Task: estimate the harmonic transition-state theory on rev-vdW-DF2 result for the surface reaction CH₂N_ads → CH₂_ads + N_ads on single-crystal Ru(10-11) (remark: this method missed its lab check on barriers).
Answer: log10(k_f/s⁻¹) at 200 °C 1.7, log10(k_f/s⁻¹) at 300 °C 3.8, log10(k_f/s⁻¹) at 400 °C 5.2 and lg(k_rev/s⁻¹) at 300 °C, site-normalised, unit coverages -2.2

Task: estimate the harmonic transition-state theory on r2SCAN+rVV10//rev-vdW-DF2 result for HCO* -> CO* + H* on PtSi(011) with Si termination, in the b < a < c setting (remark: the same calculation in rev-vdW-DF2 missed its lab check on barriers).
Answer: log10(k_f/s⁻¹) at 200 °C 6.8, log10(k_f/s⁻¹) at 300 °C 8.2, log10(k_f/s⁻¹) at 400 °C 9.2 and lg(k_rev/s⁻¹) at 300 °C, site-normalised, unit coverages 5.5

Q: What does harmonic transition-state theory on RPBE//rev-vdW-DF2 give for the decomposition of adsorbed cyclo[CH(SiI₂)CHCHCHCH] to adsorbed cyclo[CH(SiI)CHCHCHCH] and adsorbed I on Si-terminated RhSi(011) (MnP structure type, cell axes b < a < c)?
A: The log10(k_f/s⁻¹) at 200 °C is 11.8, the log10(k_f/s⁻¹) at 300 °C is 11.9, the log10(k_f/s⁻¹) at 400 °C is 12.0 and the lg(k_rev/s⁻¹) at 300 °C, site-normalised, unit coverages is 12.6.

Task: estimate the harmonic transition-state theory on optB88-vdW//rev-vdW-DF2 result for the reaction MoCp2Cl2* + Al(CH3)2* → MoCp2Cl* + Al(CH3)2Cl* on Mo(110) (remark: the same calculation in rev-vdW-DF2 missed its lab check on barriers; only an estimate, as no saddle converged).
Answer: log₁₀(k_1/s⁻¹), forward step, per site with θ = 1 for each adsorbed reactant, T = 200 °C 0.2, log₁₀(k_1/s⁻¹), forward step, per site with θ = 1 for each adsorbed reactant, T = 300 °C 2.3, log₁₀(k_1/s⁻¹), forward step, per site with θ = 1 for each adsorbed reactant, T = 400 °C 3.8 and lg(k_rev/s⁻¹) at 300 °C, site-normalised, unit coverages -20.2

Q: What does harmonic transition-state theory on RPBE//rev-vdW-DF2 give for the reaction Mo(NH2)Cl* → Mo(NH2)* + Cl* on Mo/N-terminated β-Mo2N(001) (remark: the program warned about an electronic state)?
A: The log10(k_f/s⁻¹) at 200 °C is 4.1, the log10(k_f/s⁻¹) at 300 °C is 5.7 and the log10(k_f/s⁻¹) at 400 °C is 6.8.

Task: estimate the harmonic transition-state theory on optB88-vdW//rev-vdW-DF2 result for the reaction IrCl(CO)3* + H* → Ir(CO)3* + HCl* on Ir(111) (remark: the same calculation in rev-vdW-DF2 missed its lab check on barriers).
Answer: log₁₀(k_1/s⁻¹), forward step, per site with θ = 1 for each adsorbed reactant, T = 200 °C 2.1, log₁₀(k_1/s⁻¹), forward step, per site with θ = 1 for each adsorbed reactant, T = 300 °C 4.2, log₁₀(k_1/s⁻¹), forward step, per site with θ = 1 for each adsorbed reactant, T = 400 °C 5.6 and lg(k_rev/s⁻¹) at 300 °C, site-normalised, unit coverages 10.5

Task: estimate the harmonic transition-state theory on RPBE//rev-vdW-DF2 result for the TaN(10-11) surface reaction TaCl₃* → TaCl₂* + Cl* (ε phase, N-terminated slab) (remark: may be bound too weakly, as this method favours another spin).
Answer: log10(k_f/s⁻¹) at 200 °C 9.3, log10(k_f/s⁻¹) at 300 °C 9.9, log10(k_f/s⁻¹) at 400 °C 10.3, lg(k_rev/s⁻¹) at 300 °C, site-normalised, unit coverages 5.0 and log₁₀ of the surface reaction probability per collision from the gas phase at 300 °C 0.0

Q: What does harmonic transition-state theory on RPBE//rev-vdW-DF2 give for the reaction Rh(CH3C(O)CHC(CH2)O)(acac)* → Rh(acac)* + CH3C(O)CHC(CH2)O* on Rh(111) (acac: acetylacetonate) (remark: DFT didn't follow the whole path)?
A: The log10(k_f/s⁻¹) at 200 °C is 2.7, the log10(k_f/s⁻¹) at 300 °C is 4.6, the log10(k_f/s⁻¹) at 400 °C is 6.0 and the lg(k_rev/s⁻¹) at 300 °C, site-normalised, unit coverages is 4.6.

Task: estimate the harmonic transition-state theory on RPBE//rev-vdW-DF2 result for B–N bond cleavage in adsorbed BN, leaving B* and N*, on CoAl(110) with mixed Al/Co termination.
Answer: log10(k_f/s⁻¹) at 200 °C -3.3, log10(k_f/s⁻¹) at 300 °C -0.5, log10(k_f/s⁻¹) at 400 °C 1.6 and lg(k_rev/s⁻¹) at 300 °C, site-normalised, unit coverages 2.3

Task: estimate the harmonic transition-state theory on optB88-vdW//rev-vdW-DF2 result for CoCl₂* + H* -> CoCl* + HCl* on Co/Si-terminated CoSi₂ (110) (remark: the same calculation in rev-vdW-DF2 missed its lab check on barriers).
Answer: log₁₀(k_1/s⁻¹), forward step, per site with θ = 1 for each adsorbed reactant, T = 200 °C -2.3, log₁₀(k_1/s⁻¹), forward step, per site with θ = 1 for each adsorbed reactant, T = 300 °C 0.8, log₁₀(k_1/s⁻¹), forward step, per site with θ = 1 for each adsorbed reactant, T = 400 °C 3.0 and lg(k_rev/s⁻¹) at 300 °C, site-normalised, unit coverages 2.1

Q: What does harmonic transition-state theory on RPBE//rev-vdW-DF2 give for the dissociation step COOH(a) → CO(a) + OH(a) on the Si-terminated (10-11) slab of hexagonal MoSi₂ (remark: the surface itself rearranges)?
A: The log10(k_f/s⁻¹) at 200 °C is 3.1, the log10(k_f/s⁻¹) at 300 °C is 4.9 and the log10(k_f/s⁻¹) at 400 °C is 6.1.